Task: estimate the r2SCAN result for ordered Ge₀.₁₂₅Si₀.₈₇₅ in P4̄m2, tetragonal.
Answer: Debye temperature (elastic) 599.1 K

Q: What does PET-OMat-S (machine-learned potential) give for CdHfSi2O7 in C2 (-1.6% biaxial strain in the (100) plane)?
A: The E_strain is 4.221 meV/atom and the avg. in-plane stress (+ = tension) is -3.404 GPa.

Task: estimate the r2SCAN result for HoAs (holmium arsenide) in Fm3̄m, cubic (remark: not the ground state).
Answer: magnetization M 2.00 Bohr magnetons per atom

Task: estimate the PBE result for B1 Ca1 Ni4 in P6/mmm, hexagonal.
Answer: calculated k-mesh bandgap (can be wider than the actual bandgap, values under 0.1 eV given as 0) 0.00 eV